Calculations on monoclinic Zn2HgCd3Se6 [Cm] with PBEsol+D3(BJ) (remark: doubtful: it includes the strain energy of another functional's geometry) yield a formation enthalpy of -0.4 eV per atom.